Computed values

## amorphous InGaZnO4, O atom (bonded to 3 In and 1 Ga; to 2 In and 1 Ga without the defect; 3.28 Å from the defect) at interstitial H (charge -1; as a hydroxyl; nearest metals Ga at 2.4 Å, In at 2.5 Å, In at 2.7 Å, In at 2.9 Å and In at 3.1 Å)
DFT-r2SCAN results
remark: such values missed their lab check; a learned potential made the glass; metals trap two of the electrons, and in HSE06 such forms are almost never as stable as charge +1; includes a lasting rearrangement of the glass
¹⁷O NMR quadrupolar coupling parameter C_Q: -2.38 MHz
EFG tensor asymmetry: 0.64